We ran PBEsol on r²SCAN+rVV10 geometries on Y substituting for Hf at the 180° domain wall on (010) in ferroelectric orthorhombic (Pca2_1) HfO₂ (locally Pbca boundary, tetragonal motif reversed, polar layers not offset, defect with charge -1 at (0, 0, 0) in the paraelectric parent cell, 53 Å² of boundary per defect) (remark: not checked against measurements; uncorrected for its images' field, which can attract the wall) and found that its E_bind (defect–wall, positive when attractive) is 0.039 eV and its absolute domain-to-domain energy difference of the defect is 0.000 eV.
We ran r²SCAN+rVV10 on Y substituting for Hf at the 180° domain wall on (010) in ferroelectric orthorhombic (Pca2_1) Hf₀.₅Zr₀.₅O₂ (with the tetragonal pattern kept and the polar layers in register, cations ordered in planes that alternate along c, at +1% biaxial strain across the polar axis, charge -1, defect at (0, 0, 0) of the non-polar parent's cell, one defect per 53 Å² of wall) (remark: not checked against measurements; uncorrected for its images' field, which can attract the wall) and found that its E_bind (defect–wall, positive when attractive) is 0.005 eV and its absolute domain-to-domain energy difference of the defect is 0.000 eV.
We ran r²SCAN on r²SCAN+rVV10 geometries on scandium replacing aluminum paired with a vacancy of nitrogen at the 180-degree domain wall on (10-10) in wurtzite AlN (zigzag inversion domain boundary IDB*, charge state +1, defect at fractional coordinates (0.333, 0.667, 0) and (-0.333, 0.333, 0) of the non-polar parent cell, one defect per 185 Å² of wall) (remark: not checked against measurements; uncorrected for its images' field, which can attract the wall) and found that its E_bind (defect–wall, positive when attractive) is 0.333 eV and its absolute domain-to-domain energy difference of the defect is 0.000 eV.
We ran r²SCAN on r²SCAN+rVV10 geometries on O substituting for N at the 180° domain wall on (21-30) in wurtzite AlN (IDB* domain wall, kink-to-kink distance 2½ cells, step carried by the kinks already present, charge state q = +1, planar defect density of 1 per 123 Å² of wall) (remark: not checked against measurements; uncorrected for its images' field, which can attract the wall) and found that its E_bind (defect–wall, positive when attractive) is 0.142 eV and its absolute domain-to-domain energy difference of the defect is 0.000 eV.